Calculated properties

DFT (PBEsol) gives Fe₄Ta₄TiHf₇ [C2/m] (remark: doubtful: it relaxed to a cell whose proportions differ from the given one's by over 8%) a density of states within about 0.4 eV of the Fermi level of 1.011 states/eV per atom, a spin polarisation near the Fermi level of 1.20 %, a largest spin moment on one atom of 0.720 μB and an energy of mixing from Ti2TaFe and Hf2TaFe in the I4/mmm structure of 10.95 meV/atom.
DFT (PBEsol) gives a film with its surfaces parallel to the (112̄0) planes of Pd₃Mg₂Sb (thickness: approx. 9 Å, indexing: ordered cell) a lattice constant a of 5.518 Å, a lattice constant b of 7.846 Å, a mean distance to the nearest neighbour of 2.674 Å and a height between the outermost atoms of 7.021 Å.
r2SCAN+SOC predicts that the (100) surface of SrIr2SnSb [P4/nmm] (4.4 Å film) (remark: doubtful: it includes the strain energy of another functional's geometry) has a surface energy of 0.86 J/m².
hybrid DFT (HSE06) predicts that Zn substituting for Cu in Cu2SnTe3 [Cm] (1 in 10) has a density of states within about 0.4 eV of the Fermi level of 0.257 states/eV per atom.
DFT (PBEsol) gives the Cd(Al) defect (next to 5 Al, 4 Ni, 4 Ru and 1 Ti) in Al₂NiRu₂Ti [P4mm] (1 in every 8 substituted) a density of states within about 0.4 eV of the Fermi level of 0.461 states/eV per atom.
PBEsol+DMFT predicts that PbRhHfLi [F4̄3m] has a largest lasting moment of a d shell in the paramagnet of 0.000 μB and a largest instantaneous moment of a d shell of 1.182 μB.
rVV10 gives LuSbI₆ [C2] a mean electron mass of 0.82 electron masses.
DFT (r2SCAN) predicts that the neutral Ga(As) defect in AlGaPAs [Pmm2] (periodic cell with 32 atoms) has a mean outward shift of the defect site's first shell of neighbours of 0.018 Å and a largest shift of a host atom of 0.194 Å.
DFT (PBEsol) gives NiCo₃ (001) [Pmmn] (12.8 Å thick film) a density of states within about 0.2 eV of the Fermi level of 0.830 states/eV per atom, a spin polarisation near the Fermi level of -60.32 % and a largest spin moment on one atom of 1.829 μB.
DFT (PBEsol) predicts that a film with its surfaces parallel to the (001) planes of GaPdSc (~8 Å thick, outermost Ga replaced by Si) has a theoretical band gap of 0.00 eV.
WC predicts that NiCu2Al2 [Cm] has a theoretical band gap of 0.00 eV.
DFT (PBEsol) predicts that VTi₃C₃ (001) [Cmcm] (8.6 Å thick film) has a density of states within about 0.2 eV of the Fermi level of 0.467 states/eV per atom.